DFT results

Task: estimate the LAK result for Pd3Ru2PtSi3 in Amm2 (-1% (001) biaxial strain).
Answer: DOS within ~0.2 eV of EF 0.505 states/eV per atom

Q: What does GFN1-xTB (tight binding) give for LiC12 in P6/mmm (+2.4% uniaxial deformation along [1-100])?
A: The mean atomic volume is 9 Å³ per atom.

Task: estimate the DFT (PBEsol) result for AgAuY2O4 in P-6m2.
Answer: average electron effective mass 0.76 m0

Q: What does DFT (PBE) give for TiNb3Co4 in P4/mmm (-2% (001) biaxial strain)?
A: The DOS within ~0.2 eV of EF is 1.032 states/eV per atom, the near-EF spin polarization is 28.82 %, the maximum local spin moment is 1.260 μ_B, the E(ε) − E(0) is 9.179 meV per atom and the average of the two in-plane principal stresses (tension taken as positive) is -4.147 GPa.